[rev-vdW-DF2] hydroxyl-covered (0001) face of alpha-Al2O3 with 15.3 bridged OH groups/nm², band of the bend of OH bonded to two Al (the 4th highest in wavenumber of 4 such; one mode per cell) at the reacting site after the step O-H* + MoCl5 → O-MoCl4* + HCl, A_cell = 1.4 nm² (remark: such values missed their lab check in r2SCAN+rVV10; the product may have lower forms): wave number (harmonic) = 822 cm⁻¹
[r2SCAN+rVV10] α-cristobalite SiO2(101) with 4.9 F per nm², ligand transfer F* + Al(C2H5)3 → C2H5* + AlF(C2H5)2, which hands C2H5 to a top Si atom (originally bonded to 3 O and 1 F), 1.63 nm² cell: Bader charge on the reacting Si atom in the transition state = 3.29 e, Bader charge on the reacting F atom in the transition state = -0.93 e, Bader charge on the reacting Al atom in the transition state = 2.40 e, Bader charge on the reacting C atom in the transition state = -0.70 e
[DD-PBE0 on HSE06 geometries] monoclinic hafnia (P21/c), H_i–Sc_Hf pair, charge +1, spin 1/2, about C1 symmetry, nucleus: Hf with 7 O at 2.05 to 2.21 Å, 2.19 Å from the atom with the most spin: net spin within the atom's Voronoi cell = -0.011 electrons
[HSE06 on r2SCAN geometries] amorphous In-Ga oxide (In:Ga = 2:1), O atom (bonded to 3 In and 1 Ga; 2.59 Å from the defect) (the higher in coupling of 2 such) at an O vacancy holding two H (charge 0; as two H on metals; the missing O was bonded to 1 In and 2 Ga; nearest metals Ga at 1.9 Å, Ga at 2.0 Å, In at 2.5 Å, In at 3.1 Å and In at 3.3 Å) (remark: such values missed their lab check; a learned potential made the glass): C_Q (e²qQ/h) of ¹⁷O = 1.51 MHz
[binary-encounter-Bethe (BEB) theory on G0W0 levels//ωB97X-D3(BJ)] gaseous Fe(CO), name: carbonyliron (remark: not checked against measurements; a ground state's spin is unsure): electron-impact ionisation rate coefficient for Maxwellian electrons at kT = 2 eV = 1e-15 m³/s, electron-impact ionisation rate coefficient for Maxwellian electrons at kT = 3 eV = 4.6e-15 m³/s, electron-impact ionisation rate coefficient for Maxwellian electrons at kT = 5 eV = 1.8e-14 m³/s, electron-impact ionisation rate coefficient for Maxwellian electrons at kT = 10 eV = 6.6e-14 m³/s
[HSE06-D3(BJ)//r2SCAN+rVV10] GaN(10-10), with one NH2 on each top Ga and one H on each top N, reaction N-H* + Ga(NMe2)3 → N-Ga(NMe2)2* + HNMe2 (first ligand exchange), 0.99 nm² cell (remark: not checked against measurements): adsorption energy before reaction, E(adsorbed) − E(separated) = -1.40 eV, overall reaction energy, from separated reactants to separated products = 0.45 eV, reaction energy ΔE, separated reactants → separated products, at the most favorable site found = -1.33 eV, reaction energy excluding product desorption (separated reactants to adsorbed products) = -0.87 eV, energy cost of desorbing the gaseous product from the surface = 1.32 eV
[r2SCAN on r2SCAN+rVV10 geometries] clean (111) surface of iridium, surface Ir atom (bonded to 9 Ir, and to 2 C of the adsorbate; 0.2 Å above the adsorbate-free surface's top heavy atom; one of 2 alike) beside the adsorbed product of the step Ru(EtCp)2 → Ru(EtCp)* + EtCp*, θ = 0.98 nm⁻² (remark: the product may have lower forms): Bader charge on Ir in the ground state = 0.06 e, net Bader charge of the core-ionized iridium atom, core-hole charge included = -0.10 e
[rev-vdW-DF2] clean (0001) surface of ruthenium, band of the bend of CH bonded to two C and Ru (mixed with the C-C stretch of CH bonded to two C and Ru; the highest in wavenumber of 7 such; 2 modes per cell) at the reacting site after the step RuCp2 → Ru(C5H5)* + C5H5*, A_cell = 1.0 nm² (remark: not checked against measurements; the product may have lower forms): per-cell infrared absorption intensity for light polarized normal to the surface = 0.0 km/mol
[harmonic transition-state theory on r2SCAN+rVV10//rev-vdW-DF2] reaction Ti(cyclo[CCHCHCHCH])(N(CH3)2)3* → Ti(N(CH3)2)3* + cyclo[CCHCHCHCH]* on Si/Ti-terminated C54-TiSi2(131) (axes a < b < c) (remark: the same calculation in rev-vdW-DF2 missed its lab check on barriers; the barrier may be too low, as DFT didn't follow the whole path): log10 of the reverse rate coefficient in s⁻¹ per surface site at 300 °C, for unit coverages of the reacting species = -9.3
[r2SCAN] amorphous oxide with a metal composition of In:Ga:Zn = 3:1:1, O atom (bonded to 3 In and 1 Zn; 3.00 Å from the defect) at an O vacancy (charge +2; the missing O was bonded to 3 In and 1 Zn; nearest metals In at 2.2 Å, In at 2.4 Å, Zn at 2.7 Å, In at 2.7 Å and Zn at 2.9 Å) (remark: such values missed their lab check; a learned potential made the glass): C_Q (e²qQ/h) of ¹⁷O = 2.88 MHz, EFG asymmetry parameter η = 0.25
[rev-vdW-DF2//r2SCAN+rVV10] OH adsorbed on bare Si(111), with adatoms and rest atoms (2×2), associative (non-dissociative) adsorption at 0.65 nm⁻² (remark: the same calculation in r2SCAN+rVV10 missed its lab check; the gap nearly closes, so it's sensitive to the cell and method): adsorption energy (negative if bound) = -4.41 eV
[PBEsol ΔSCF on r2SCAN+rVV10 geometries] clean (110) surface of tungsten, C atom (in C2H6N; bonded to 3 H and N; one of 2 alike) of the adsorbed product of the step Ta(NMe2)5 → Ta(NMe2)4* + NMe2*, θ = 0.88 nm⁻² (remark: its lab check passed, but had no case like this; the product may have lower forms): C 1s BE (vs. EF, one-point calibration to experiment) = 285.50 eV
[HISS] zinc-blende gallium(III) phosphide (F-43m), Mo_Ga, N↑ − N↓ equivalent to 1 μB at q = 0 and 0 μB at q = -1 (remark: such values missed their lab check): free-to-bound emission linewidth at 0 K (electron capture in charge state 0) = 0.12 eV, emission linewidth at 0 K for hole capture by the -1 charge state = 0.12 eV
[r2SCAN on r2SCAN+rVV10 geometries] 2H-WS2 (P63/mmc) substitutionally doped with technetium to 7.7×10²⁰ cm⁻³ (4.17% of the tungsten sites), bulk, neutral dopants in a periodic supercell, pristine r2SCAN+rVV10 lattice constants, C2v site symmetry, SOC neglected (remark: not checked against measurements; another form is close in energy, and other methods may prefer it): calculated centroid of the majority-spin Tc d-derived in-gap level, measured from the valence band maximum = 0.73 eV, calculated bottom of the majority-spin technetium d band inside the band gap above the valence-band edge = 0.54 eV, calculated maximum energy of the majority-spin Tc d-derived gap states above the VBM = 0.80 eV, majority-spin in-gap Tc d level occupation = 99 %, localisation on the Tc atom of the majority-spin in-gap Tc d band = 32 %
[PBEsol] 4H-silicon carbide, As_i, 4H polytype, neutral, 1 unpaired electron(s) (remark: from a small supercell, whose images affect the defect strongly; rough, as a distortion around the defect is nearly unstable): k_stretch(As–Si) for the 2 nearest Si atoms = 15.0 eV/Å², As–Si stretching force constant for the 3rd nearest Si atom = 14.6 eV/Å², As–Si stretching force constant for the 4th nearest Si atom = 13.8 eV/Å²
[r2SCAN+rVV10] initially unpassivated rhodium (100) surface with iodine adsorbed to an areal density of 7.0 atoms/nm², removal of one surface atom as Rh(g), A = 1.15 nm² per surface cell (remark: not checked against measurements; an upper bound; r2SCAN+rVV10's magnetism here may be an artefact): lowest removal energy found among the sites, with any ligands supplied by the surface = 6.00 eV